[r²SCAN] gamma-CuBr (F-43m), (110) surface, 15.8 Å film (remark: doubtful: it includes the strain energy of another functional's geometry): surface energy = 0.00 J/m2
[PBE] (11-20)-oriented Y2CoAgBi2 surface (#160), 9.3 Å thick film (remark: doubtful: it includes the strain energy of another functional's geometry): surface energy = 0.85 J/m2
[LDA] (100)-oriented ZrCuSiAs surface (#129), 7.3 Å thick film (remark: doubtful: it includes the strain energy of another functional's geometry): surface energy = 1.89 J/m2
[PBEsol] (110)-oriented Na2PtH6 surface (#225), 5.1 Å thick film: surface energy = 0.27 J/m2
[SevenNet-0 (machine-learned potential)] (0001)-oriented omega-Zr surface (#191), 8.3 Å thick film: surface energy = 1.51 J/m2 [measured: Zr (α (hcp), P63/mmc): mean surface energy = 1.9 J/m²]
[EAM (force field)] (010)-oriented D011 NiAl3 surface, 3.7 Å thick film: surface energy = 1.50 J/m2
[PET-MAD-S 1.6 (machine-learned potential)] (100)-oriented Li7Sn2 surface (#65), 9.7 Å thick film: surface energy = 0.59 J/m2
[PBE] (11-20)-oriented GaAlNP surface (#156), 10.6 Å thick film: surface energy = 0.26 J/m2